First-principles data

1. K3CeU2S6 (C2/m): r²SCAN+rVV10 effective mass of electrons 0.37 m_e
2. HgPtCs2H6 (P-3m1): DFT (r2SCAN) effective mass of electrons 0.96 m_e
3. PtLiNaF6 (P-31c): DFT (r2SCAN) effective mass of electrons 11.00 m_e
4. BiY3Na4S8 (R-3m): DFT (r2SCAN) effective mass of electrons 0.74 m_e
5. C16H8F2N2O2 (P21/c): r²SCAN+rVV10 effective mass of electrons 6.50 m_e
6. ZnV2O4 (P1): r²SCAN+U effective mass of electrons 8.00 m_e
7. indium β-alumina (Al11InO17): DFT (r2SCAN) effective mass of electrons 1.60 m_e
8. PdCdSr3O6 (R-3c): DFT (r2SCAN) effective mass of electrons 4.70 m_e
9. Be3ScAs3 (R-3): DFT (r2SCAN) effective mass of electrons 0.53 m_e
10. ScLaO2Te (Cmcm): DFT (r2SCAN) effective mass of electrons 2.50 m_e
11. CuLaO3 (P4/mbm): DFT (r2SCAN) effective mass of electrons 0.86 m_e
12. KEuSe2O8 (P-1): DFT (r2SCAN) effective mass of electrons 25.00 m_e
13. ZnSbI (Cmcm): r²SCAN+rVV10 effective mass of electrons 0.22 m_e
14. PbK2Cl4F2 (C2/m): r²SCAN+rVV10 effective mass of electrons 0.73 m_e
15. ZnLaFrSe3 (Cmcm): r²SCAN+rVV10 effective mass of electrons 0.34 m_e
16. FeLi2Cs2O4 (P-1): r²SCAN+U effective mass of electrons 25.00 m_e
17. Bi3Mg2Sr2 (C2/m): r²SCAN+rVV10 effective mass of electrons 0.21 m_e
18. Cu3FeCmTi3O12 (R-3): r²SCAN+U effective mass of electrons 1.50 m_e
19. SrLu2O4 (Fd-3m): DFT (r2SCAN) effective mass of electrons 0.42 m_e
20. GaCaF5 (C2/c): DFT (r2SCAN) effective mass of electrons 0.61 m_e
21. AuAgK2S2 (C2/m): r²SCAN+rVV10 effective mass of electrons 0.46 m_e
22. NaCl-type CsH: r²SCAN+rVV10 effective mass of electrons 0.47 m_e
23. scheelite HfGeO4: DFT (r2SCAN) effective mass of electrons 0.89 m_e
24. ScErS3 (Pnma): DFT (r2SCAN) effective mass of electrons 1.10 m_e
25. NaLi2VS4 (I-42m): DFT (r2SCAN) effective mass of electrons 2.30 m_e
26. TlCoHfS3 (P21/m): DFT (r2SCAN) effective mass of electrons 1.20 m_e
27. CaLi4P2 (R-3m): DFT (r2SCAN) effective mass of electrons 0.47 m_e
28. MnCsSbS3 (Cmcm): r²SCAN+rVV10 effective mass of electrons 0.20 m_e
29. BaS2 (Immm): r²SCAN+rVV10 effective mass of electrons 0.39 m_e
30. CaGe2F6 (C2/c): DFT (r2SCAN) effective mass of electrons 1.90 m_e
31. GaBiSr2O6 (I4/m): DFT (r2SCAN) effective mass of electrons 0.35 m_e
32. Bi2IrCoZr2 (Pm): DFT (r2SCAN) effective mass of electrons 2.10 m_e